{"formula": "(101)-oriented alpha-cristobalite SiO2 with 4.9 Q3 Si-OH surface sites per nm²", "case": "band of the O-H stretch of OH bonded to Si (one mode per cell) at the reacting site after the step O-SiMe3* + SiH2Cl2 → O-SiH2Cl* + SiMe3Cl (earlier: SiMe3(NMe2) binds at O-H and loses NMe2 as HNMe2), simulation cell of 1.6 nm²", "xc": "PBEsol", "remark": "the product may have lower forms", "mean length of the stretching bonds [Å]": 0.971}
{"formula": "a-InGaZnO4 terminated by OH at an areal density of 6.9 nm⁻²", "case": "band of the O-H stretch of OH bonded to Ga (one mode per cell) at the reacting site after the step O-SiH2(NHtBu)* + H2O → O-SiH2(OH)* + tBuNH2 (earlier: SiH2(NHtBu)2 binds at O-H and loses NHtBu as tBuNH2), simulation cell of 1.2 nm²", "xc": "rev-vdW-DF2", "remark": "one small patch, and a learned potential made the glass; the product may have lower forms", "mean length of the stretching bonds [Å]": 0.974}
{"formula": "(0001) face of beta-Si3N4 carrying 6.0 NH2 sites and 6.0 NH sites per nm²", "case": "band of the antisymmetric N-H stretch of weakly hydrogen-bonded NH2 bonded to Hf and Si (the higher in wavenumber of 2 such; one mode per cell) at the reacting site after the step N-H* + N-HfCl3* → (N)2HfCl2* + HCl (earlier: HfCl4 binds at N-H and loses Cl as HCl), simulation cell of 1.5 nm²", "xc": "r2SCAN+rVV10", "remark": "the product may have lower forms", "mean length of the stretching bonds [Å]": 1.013, "Cartesian force constant between the bond's two atoms (along the bond) [eV/Å²]": 41.1}